According to r²SCAN and r²SCAN+rVV10, OSe3Te (space group P1) has a static dielectric constant of 19.7.
According to HSE06 + SOC, electrons in Zn2P2Se6 (zinc phosphorus triselenide) (space group R-3) has a S (900 K, doping 1e+18 cm⁻³) of -487 μV/K, a S (900 K, doping 1e+19 cm⁻³) of -296 μV/K, a S (900 K, doping 1e+20 cm⁻³) of -162 μV/K and a S (900 K, doping 1e+21 cm⁻³) of -121 μV/K.
At the r²SCAN level, CCa4N4 (space group Pnma) shows an electron Fröhlich coupling constant of 1.93, an electron-polaron binding energy Eb of 103 meV, a m*_pol (electron) of 0.83 m_0 and an average longitudinal optical (LO) phonon energy of 52 meV.
According to r²SCAN, melilite-type Be2Er2GeO7 has an ordinary index of refraction no (E ⊥ c) of 1.890 and a n (E ∥ c) of 1.850.
According to r²SCAN, Ca4GeN8Sn3 (space group R-3m) has a mean onsite force constant of the calcium atoms of 147 N/m, a mean onsite force constant of the tin atoms of 279 N/m, a mean onsite force constant of the germanium atoms of 160 N/m and a mean onsite force constant of the nitrogen atoms of 182 N/m.
According to r²SCAN+rVV10, Cu(AsF6)2 (copper(II) hexafluoroarsenate) (space group P-1) has a pressure derivative of the highest mode frequency of 3.1 cm-1/GPa, a −d ln ω_max/d ln V of 0.11, a minimum phonon Gruneisen parameter with a low-frequency cutoff of 50 cm-1 of 0.08 and a bulk modulus of 27 GPa.
According to r²SCAN+rVV10, AuBaLaSe3 (space group Cmcm) (remark: without LO-TO splitting) has a maximum zone-center phonon frequency (no LO-TO splitting) of 174 cm⁻¹.
At the HSE level, AuS2Y (space group P63/mmc) shows a high-frequency dielectric constant ε∞ of 5.26, an index of refraction of 2.29, a Δn of 0.376, a normal-incidence reflectance below the band gap of 0.154 and an electronic polarizability αe of 14.7 Å³ per formula unit.
According to r²SCAN, S4Y2Zn (space group Pnma) (300 K) has an a-axis lattice thermal conductivity of a single 100 nm grain of 1.9 W/mK, an intragranular κ_lat along the b axis (grain size 100 nm) of 2.7 W/mK and a lattice thermal conductivity κL of an individual 100 nm crystallite along the c axis of 2.5 W/mK.
According to r²SCAN, LaNiSb (space group P63/mmc) has a pressure derivative of the highest mode frequency of 4.3 cm-1/GPa, a −d ln ω_max/d ln V of 1.71, a minimum phonon Gruneisen parameter with a low-frequency cutoff of 50 cm-1 of 0.1 and a bulk modulus of 85 GPa.
According to r²SCAN+rVV10, YAgP2S6 (space group P-31c) has a root-mean-square displacement of Ag along one axis at 298 K of 0.291 Å, a root-mean-square displacement of Y along one axis at 298 K of 0.116 Å, a root-mean-square displacement of P along one axis at 298 K of 0.109 Å and a root-mean-square displacement of S along one axis at 298 K of 0.135 Å.
At the r²SCAN level, CsNa3P4O12·4H2O (space group Imm2) shows a highest phonon frequency ω_max of 3673 cm⁻¹, a highest LO phonon frequency at Γ of 3673 cm⁻¹, a DOS-weighted average phonon frequency ωav of 759 cm⁻¹, a Debye temperature from the mean phonon frequency of 1455 K, a width of the widest forbidden frequency range between phonon bands of 1829 cm⁻¹ and a zero-point energy of 141.1 meV atom⁻¹.
At the r²SCAN level, B5Ca3ClH2Na2O18S2 (space group C2/c) shows a mean onsite force constant of the sodium atoms of 40 N/m, a mean onsite force constant of the calcium atoms of 111 N/m, a mean onsite force constant of the hydrogen atoms of 274 N/m, a mean onsite force constant of the boron atoms of 590 N/m, a mean onsite force constant of the sulfur atoms of 1267 N/m and a mean onsite force constant of the chlorine atoms of 58 N/m.
According to r²SCAN+rVV10, RbCaBr3 (rubidium calcium bromide) (space group Pnma) (300 K) has a third-order anharmonic force in classically sampled thermal configurations as a percent of the harmonic force of 28, a 4ph percentage of the scattering rate of heat-carrying modes of 21 and a percent of lattice heat conduction due to interband phonon tunneling of 31.
According to HSE06 + SOC, holes in BS2F3 (space group C2/c) has a maximum PF/τ at 300 K of 24 ×10¹⁰ W/(m K² s), a maximum PF/τ at 600 K of 49 ×10¹⁰ W/(m K² s) and a maximum PF/τ at 900 K of 67 ×10¹⁰ W/(m K² s).
At the r²SCAN level, BiCdS2Br (space group C2/m) shows an electron Fröhlich coupling constant of 1.93, an electron-polaron binding energy Eb of 45 meV, a hole–LO-phonon Fröhlich coupling αh of 2.57, a binding energy E_pol of a hole polaron of 61 meV, a hole polaron effective mass of 1.7 m_0 and an average longitudinal optical (LO) phonon energy of 23 meV.
At the r²SCAN+rVV10 level, stannite CdCu2SiTe4 shows an a-axis CTE at 300 K of 9.1 ppm/°C, a linear thermal expansion coefficient αb at 300 K of 9.1 ppm/°C and a linear thermal expansion coefficient along the c axis at 300 K of 7.6 ppm/°C.
At the HSE06 + SOC level, ZnSiSb2 (space group I-42d) shows an undoped a-axis Seebeck coefficient at 600 K of -43 μV/K, an undoped a-axis Seebeck coefficient at 900 K of -63 μV/K, an intrinsic Scc(600 K) of -107 μV/K and an intrinsic Scc(900 K) of -97 μV/K.
According to r²SCAN, AlCu8Ga2 (space group C2/m) has an rms vibrational amplitude of Al in the a direction at 298 K of 0.081 Å, a u_rms(Al) along b at 298 K of 0.082 Å and a root-mean-square displacement of aluminum along the c axis at 298 K of 0.082 Å.
At the r²SCAN+U level, Mg2O4V (space group I41/amd) shows a ∂Pa/∂T at constant strain at 300 K of 3.5 MPa/K, a compressive thermal stress along b per unit temperature rise in a fixed cell at 300 K of 3.5 MPa/K and a compressive thermal stress along c per unit temperature rise in a fixed cell at 300 K of 3.1 MPa/K.
At the r²SCAN level, HfRu2Si (space group Fm-3m) (600 K) shows a lattice thermal conductivity of 8.0 W/mK, an isotopically pure lattice thermal conductivity of 8.5 W/mK, a κ_lat (grain size 100 nm) of 6.3 W/mK, a thermal diffusivity of the lattice of 2.9 mm²/s, a CV/V of 2.79 MJ/(m³ K) and a heat-capacity-weighted phonon–phonon linewidth in per cent of frequency of 1.3.
According to r²SCAN and HSE06, AgF11NaZr2 (space group P-1) has a frequency of the strongest IR mode of 472 cm⁻¹, an integrated intensity of the strongest infrared absorption band of 1193 km/mol, a sum of IR intensities of 5402 km/mol and a highest polar LO phonon frequency of 667 cm⁻¹.
According to r²SCAN+rVV10, Ge2Se3 (space group R-3m) (600 K) (remark: metallic, and in good metals electrons carry most of the heat; the lattice part leaves out scattering by electrons, so may be too high) has a κL along a of 2.0 W/mK and a LTC along the b-axis of 2.0 W/mK.
At the r²SCAN level, AuO3Y (space group P21/m) shows an electron Fröhlich coupling constant of 1.80, an electron-polaron binding energy Eb of 95 meV, a m*_pol (electron) of 1.7 m_0, a hole–LO-phonon Fröhlich coupling αh of 2.33, a binding energy E_pol of a hole polaron of 121 meV and a hole polaron effective mass of 2.7 m_0.